With optB88-vdW, we obtain for GeSi3C3Sn (C2, #5) (+4.5% (001) biaxial strain) (remark: doubtful) a hole conductivity effective mass (directional harmonic mean) of 0.522 m_0.
Calculations on NbW2MoSe8 (P-6m2, #187) with SCAN yield a near-Fermi-level density of states (DOS, window half-width ≈ 0.4 eV) of 0.208 states/eV per atom.